- amorphous SiO2 with 4.1 OH per nm², reaction OH* + FC6H4NH2 → C6H5FN* + H2O, 1.45 nm² cell, gas at 10 Pa: transition-state theory on rev-vdW-DF2//r²SCAN+rVV10 (remark: not checked against measurements; one patch of a glass that a learned potential made; the slab has a lower form) Arrhenius activation energy for product desorption into the gas phase at 250 °C 0.37 eV, log10 k in s⁻¹ for the product desorption step at 250 °C 12.3
- amorphous Si₃N₄ with 4.3 NH₂ and 4.3 NH per 100 Å² of surface, reaction Mo(cht)(CO)3 → Mo(cht)(CO)2* + CO (Mo(cht)(CO)3 = tricarbonyl(cycloheptatriene)molybdenum) at a full inhibitor layer of butanal (bound by butanal → C4H8O*; 0.9 per nm²), surface cell area 1.16 nm², p = 10 Pa: transition-state theory on optB88-vdW//r²SCAN+rVV10 (remark: not checked against measurements; its edge-sharing tetrahedra may be unusually reactive; one patch of a glass that a learned potential made; the slab has a lower form; with estimated vibrations) Arrhenius activation energy for product desorption into the gas phase at 250 °C 0.21 eV, log10 k in s⁻¹ for the product desorption step at 250 °C 11.6